Simulation summary

transition-state theory on rev-vdW-DF2//r²SCAN+rVV10 run on bare TiN(100) surface, MoOCl4 adsorbed on a full inhibitor layer of acetylacetone (enol) (bound by Hacac → C5H7O2* + ½ H2; 3.4 per nm²), surface cell area 1.78 nm² (remark: not checked against measurements; each molecule is taken to wait as the bound ion; its electronic state is in doubt; the adsorbed precursor is ionized, so this holds only at about one per cell; with estimated vibrations) finished: Arrhenius E_a for molecular desorption at 400 °C = 2.07 eV, log10 of the molecular desorption rate constant in s⁻¹ at 250 °C = -3.4, log10 of the molecular desorption rate constant in s⁻¹ at 400 °C = 1.1, log10 of the molecular desorption rate constant in s⁻¹ at 550 °C = 3.9